Calculated properties

Task: estimate the r2SCAN result for a neutral Mg interstitial (Mg(i)) in InMgSc2 in Pmmm (32-atom host supercell).
Answer: density of electronic states g(E) within roughly 0.4 eV on either side of the Fermi level 0.789 states/eV per atom

Q: What does rev-vdW-DF2 give for S6Ta3Te2W in P1?
A: The density of electronic states g(E) within roughly 0.4 eV on either side of the Fermi level is 0.525 states/eV per atom.

Task: estimate the rev-vdW-DF2 result for PdPt3Te8 in C2/m.
Answer: density of electronic states g(E) within roughly 0.4 eV on either side of the Fermi level 0.401 states/eV per atom

Q: What does HSE12 give for a neutral Al vacancy (VAl) (next to 8 Al and 2 Fe) in Al11FeLa in P-1 (26-atom host supercell)?
A: The density of electronic states g(E) within roughly 0.4 eV on either side of the Fermi level is 0.339 states/eV per atom.

Q: What does HISS give for In on the Ga site (InGa) (11-fold site) in Ga5YZn in P4/mmm (sublattice concentration 1/20)?
A: The density of electronic states g(E) within roughly 0.4 eV on either side of the Fermi level is 0.283 states/eV per atom.

Q: What does HISS give for CSnTi3 in Cmcm?
A: The density of electronic states g(E) within roughly 0.4 eV on either side of the Fermi level is 0.456 states/eV per atom.

Q: What does PBEsol give for As on the Ge site (AsGe) in Cu2Sb-type manganese aluminum germanide (sublattice concentration 1/8)?
A: The density of electronic states g(E) within roughly 0.4 eV on either side of the Fermi level is 0.605 states/eV per atom, the degree of spin polarisation around E_F is -43.22 % and the largest atomic spin magnetic moment is 1.642 μ_B.

Task: estimate the r2SCAN result for ScSn3 in P63/mmc.
Answer: density of electronic states g(E) within roughly 0.4 eV on either side of the Fermi level 0.563 states/eV per atom

Q: What does r2SCAN give for a neutral Rh-on-Mg antisite defect (RhMg) in IrMgRhTi in F-43m (32-atom host supercell)?
A: The density of electronic states g(E) within roughly 0.4 eV on either side of the Fermi level is 0.405 states/eV per atom.

Q: What does MN15-L give for a neutral Te vacancy (VTe) in Nb5Te in Cmmm (24-atom host supercell)?
A: The density of electronic states g(E) within roughly 0.4 eV on either side of the Fermi level is 0.922 states/eV per atom.

Q: What does PBEsol give for La3LiO12Ti4 in Cm?
A: The density of electronic states g(E) within roughly 0.4 eV on either side of the Fermi level is 0.311 states/eV per atom.

Task: estimate the PBEsol result for a neutral Hf vacancy (VHf) (site 1 of 3) in Hf5N5Zr in C2/m (44-atom host supercell).
Answer: density of electronic states g(E) within roughly 0.4 eV on either side of the Fermi level 0.323 states/eV per atom

Task: estimate the v2-sregTM result for S7Ta2TeW2 in P1.
Answer: density of electronic states g(E) within roughly 0.4 eV on either side of the Fermi level 0.448 states/eV per atom

Task: estimate the HSE06 result for titanium aluminum carbide 312 MAX phase.
Answer: density of electronic states g(E) within roughly 0.4 eV on either side of the Fermi level 0.232 states/eV per atom

Q: What does r2SCAN give for Cu3In4Ni5 in P2/m?
A: The density of electronic states g(E) within roughly 0.4 eV on either side of the Fermi level is 0.490 states/eV per atom.

Q: What does HSE06 give for Pt on the Y site (PtY) in yttrium hexaboride (YB6) in Pm-3m (sublattice concentration 1/4)?
A: The density of electronic states g(E) within roughly 0.4 eV on either side of the Fermi level is 0.071 states/eV per atom.

Task: estimate the PBEsol result for β-thorium disilicide.
Answer: density of electronic states g(E) within roughly 0.4 eV on either side of the Fermi level 0.601 states/eV per atom

Q: What does PBEsol give for CoScZnZr in F-43m?
A: The density of electronic states g(E) within roughly 0.4 eV on either side of the Fermi level is 0.811 states/eV per atom, the isotropic shear modulus μ (Hill approximation) is 37.69 GPa, the Hill-averaged Young's modulus is 102.6 GPa, the single-crystal elastic constant C11 is 180.2 GPa, the single-crystal elastic constant C12 is 95.35 GPa and the single-crystal elastic constant C44 is 34.83 GPa.

Q: What does HSEsol give for a neutral Sb vacancy in Ca5Zn2Sb in Fmmm (32-atom cell)?
A: The density of electronic states g(E) within roughly 0.4 eV on either side of the Fermi level is 0.700 states/eV per atom.

Q: What does rVV10 give for Br substituting for S in 1T-TiS2 in P-3m1 (1 in 18)?
A: The density of electronic states g(E) within roughly 0.4 eV on either side of the Fermi level is 0.443 states/eV per atom.

Q: What does r2SCAN give for a neutral Sn interstitial (Sn(i)) in InPd3Sn4Sr2 in P-4m2 (30-atom host supercell)?
A: The density of electronic states g(E) within roughly 0.4 eV on either side of the Fermi level is 0.343 states/eV per atom.

Q: What does WC give for Ti on the Ca site (TiCa) (11-fold site) in AuCa2Ge2 in C2/m (sublattice concentration 1/12)?
A: The density of electronic states g(E) within roughly 0.4 eV on either side of the Fermi level is 0.337 states/eV per atom.

Q: What does PBEsol give for BiFe2O6Sc in R3?
A: The density of electronic states g(E) within roughly 0.4 eV on either side of the Fermi level is 0.479 states/eV per atom, the degree of spin polarisation around E_F is -92.37 % and the largest atomic spin magnetic moment is 3.338 μ_B.

Task: estimate the HSE06 result for IrV7 in I4/mmm.
Answer: density of electronic states g(E) within roughly 0.4 eV on either side of the Fermi level 0.741 states/eV per atom